When Rh₄MnSr₂Ge₃ (P4̄m2, #115) is calculated with r²SCAN, the Ge 4p electron count per atom (filled states) is 3.0 and the centre of gravity of the occupied Ge 4p states with respect to the Fermi energy is -3.44 eV. When Dy₂Cs₂Se₃S (P3m1, #156) is calculated with r2SCAN+rVV10, the barycentre of the filled part of the S 3p band referenced to the valence band edge E_v is -1.89 eV. We ran r²SCAN on PtCrHfO6 (P42nm) and found that its net magnetization is 0.22 μB per atom. We ran r2SCAN+rVV10 on C4H14Cl2N2O6Zn (C2/c) and found that its electron band mass is 3.00 m_0. We ran r²SCAN on Y₅Si₂As₂ (Cmce, #64) and found that its bare intraband plasma frequency ħω_p is 2.12 eV, its smallest eigenvalue of the unscreened plasma frequency tensor is 1.65 eV, its lowest plasmon energy is 15.27 eV, its solar absorptance α_s (opaque) is 58 %, its luminous transmittance T_lum for a 10 nm thin film is 34 % and its hyperbolic bandwidth is 0.00 eV. When Al₃Au₄La₂Si (P4̄m2, #115) is calculated with r²SCAN, the plasma frequency is 4.77 eV, the Fermi-surface rms average of v_F is 5.91 ×10⁵ m/s, the ρ_0 × λ is 13.8 ×10⁻¹⁶ Ω m², the ω_p,min is 3.33 eV, the maximum Drude plasma frequency is 5.35 eV and the ρλ along the most favorable axis is 11.3 ×10⁻¹⁶ Ω m². We ran r²SCAN on Pt₂PdFe (P4/mmm, #123) and found that its optical reflectivity R at 450 nm is 66 %, its optical reflectivity R at 550 nm is 68 %, its optical reflectivity R at 633 nm is 71 % and its optical reflectivity R at 650 nm is 72 %. When AuBa₃As (C2/m, #12) is calculated with r2SCAN+rVV10, the magnetization is 0.045 T and the spin polarization P at the Fermi energy is 16 %. When C12H10Br2 (C2/c) is calculated with r2SCAN+rVV10, the mean atoms-in-molecules (AIM) charge on C is -0.02 e, the mean atoms-in-molecules (AIM) charge on H is 0.05 e and the mean atoms-in-molecules (AIM) charge on Br is -0.11 e. When Rh₂CeSi (Cmcm, #63) is calculated with r²SCAN, the optical reflectivity R at 450 nm is 55 %, the optical reflectivity R at 550 nm is 54 %, the optical reflectivity R at 633 nm is 53 % and the optical reflectivity R at 650 nm is 53 %. We ran r²SCAN on FrRb3Au4 (R-3m) and found that its calculated minimum direct band gap is 1.95 eV, its calculated fundamental gap including spin–orbit effects is 0.71 eV and its calculated minimum vertical band gap in the presence of SOC is 1.50 eV. We ran HSE on Au(AsF6)F (P21/c) and found that its calculated minimum direct band gap is 2.88 eV and its calculated fundamental gap including spin–orbit effects is 2.67 eV. We ran r²SCAN on SrNiSn4 (Cmcm) and found that its heat of formation is -0.30 eV atom⁻¹. We ran r²SCAN on Y3Mg3CuZnAl (P-6) and found that its Y 4d electron count per atom (filled states) is 2.4, its centre of gravity of the occupied Y 4d states with respect to the Fermi energy is -1.38 eV, its Cu 3d electron count per atom (filled states) is 9.8, its centre of gravity of the occupied Cu 3d states with respect to the Fermi energy is -3.03 eV, its Zn 3d electron count per atom (filled states) is 9.9 and its centre of gravity of the occupied Zn 3d states with respect to the Fermi energy is -7.09 eV. We ran r²SCAN on Au₂PtRhLa₄ (P2/m, #10) and found that its ε_2^inter(0.5 eV) is 37, its ε_2^inter(0.75 eV) is 21, its ε_2^inter(1 eV) is 27, its ε_2^inter(1.25 eV) is 34, its ε_2^inter(1.5 eV) is 37 and its ε_2^inter(2 eV) is 12. When ScCuTe₂ (C2/m, #12) is calculated with r2SCAN+rVV10, the heat of formation is -0.91 eV atom⁻¹.